Calculated properties

crystal & space group & method & remark & enthalpy of formation [eV atom⁻¹] \\
\hline
LaRhCoAs2 & P4/nmm & SevenNet-0 (machine-learned potential) & - & -0.91 \\
CdHg3Se4 & P-43m, No. 215 & r2SCAN+D4 & doubtful: it includes the strain energy of another functional's geometry & -0.35 \\
HfTiTe2 & P-62m, No. 189 & r2SCAN-L & doubtful: it includes the strain energy of another functional's geometry & -0.66 \\
ScNbPt2Sn2 & Pmn21, No. 31 & HSE06 & doubtful: it includes the strain energy of another functional's geometry & -1.02 \\